Simulation summary

Task: estimate the TM result for a Zn dopant on a Pt site in rhombohedral Hf2PtV3 (R-3m) (1 of 4 replaced).
Answer: density of states within about 0.4 eV of the Fermi energy 0.941 states/eV per atom

Q: What does HISS give for tetragonal Ag2Cu3 (P4_2/m)?
A: The density of states within about 0.4 eV of the Fermi energy is 0.225 states/eV per atom.

Task: estimate the HSE result for a Sb dopant on a Si site in orthorhombic IrPtSi4 (Fddd) (1 of 16 replaced).
Answer: density of states within about 0.4 eV of the Fermi energy 0.156 states/eV per atom

Q: What does HSE give for a Pb dopant on a Bi site (7-fold site) in hexagonal Bi5HfLa3 (P6_3/mcm) (x_Pb = 5%)?
A: The density of states within about 0.4 eV of the Fermi energy is 0.263 states/eV per atom.